Computed values

Crystal; System; Method; Remark; Result
GaF₃ on the bare copper (111) surface; coverage 1.14 per nm², intact; vdW-DF2; the same calculation in r2SCAN+rVV10 missed its lab check; energy of adsorption, negative when adsorption is favorable -1.25 eV
the asymmetric 52.2° grain boundary (3 -4 0)/(2 -11 10) (Σ75) in fcc Ag; -; GGA-PBEsol; "not checked against measurements; a lower structure may exist; sensitive to the k-points; may depend on the cell's size"; grain boundary energy 0.64 J m-2
ferroelectric Pca2_1 Hf₀.₅Zr₀.₅O₂(001) film sandwiched between W(110) electrodes under short-circuit conditions; 8 cation planes thick, ordered alloy, bcc W strained to fit the film, abrupt single-domain model, polarization counted from cubic fluorite; PBEsol with a finer k-mesh on r2SCAN+rVV10 geometries; the same calculation in HSE06 missed its lab check; "n-type Schottky barrier with polarisation pointing away from the interface 1.39 eV; electron barrier Φ_e at the interface with positive bound polarization charge 1.63 eV; depth of the valence-band maximum below the electrode Fermi level (P away from the interface) 2.66 eV; hole Schottky barrier height with polarization pointing toward the interface 2.42 eV"
H-terminated Si(100)-(2×1), one H per dimer atom; etch step (*Si)2(*SiH)SiF + HF(g) + HF(g) → (*Si)2SiF2 + *SiH2 + HF(g) (HF breaking the Si-Si dimer bond, with a second HF as the proton's relay), 1.18 nm² cell; transition-state theory on ωB97M-V//r2SCAN+rVV10 with a CCSD(T) cluster correction; r2SCAN+rVV10 missed its lab check on barriers; "log10 of the surface reaction rate constant in s⁻¹ at 25 °C, from the adsorbed state -16.6; log10 of the surface reaction rate constant in s⁻¹ at 250 °C, from the adsorbed state -4.5; log10 of the surface reaction rate constant in s⁻¹ at 600 °C, from the adsorbed state 1.9"